Computed values

orthorhombic Pd3La2As in Fmmm by r²SCAN → V_zz(As) -7.79 ×10²¹ V/m², η_Q(As) 0.02, absolute value of eQV_zz/h at the arsenic nucleus 58.6 MHz, position of the highest-frequency peak in the arsenic NQR spectrum 29.3 MHz
RhGaGe2 in Cmcm by r²SCAN → L* (CIELAB colour) 79, a* -1, CIE 1976 b* coordinate 0.00, C* value in CIELAB color space 1
SrNiOS in P4/nmm by r2SCAN shifted to the HSE06 gap → n_o(589 nm) 2.21, n_c(589 nm) 2.19
orthorhombic Zn5Ir5La2 in Pmmm by r²SCAN → average partial charge on lanthanum by Bader partitioning 1.65 e, average partial charge on iridium by Bader partitioning -0.90 e, average partial charge on zinc by Bader partitioning 0.24 e
orthorhombic Mo3Nb3Ta2 in Immm by r²SCAN → L* (CIELAB colour) 81, a* 2, CIE 1976 b* coordinate 1, C* value in CIELAB color space 2
Ra3Sc2AmO9 in P-3m1 by r2SCAN shifted to the HSE06 gap → calculated absorption onset relative to the band gap 0.10 eV, direct absorption onset at α = 10 μm⁻¹ 2.56 eV, direct absorption coefficient at 589 nm 2.6 per μm, ideal PCE at 0.5 μm absorber thickness (direct transitions only) 25.5 %
orthorhombic CuNiSr2Ge4 in Amm2 by r²SCAN → interband imaginary permittivity ε″ at 3 eV 12, interband imaginary permittivity ε″ at 5 eV 6.9
monoclinic Zn2Ca2P3 in C2/m by r²SCAN → energy above the hull (EAH) 14 meV atom⁻¹, cohesion energy 3.43 eV/atom, ρ 3.64 g/cc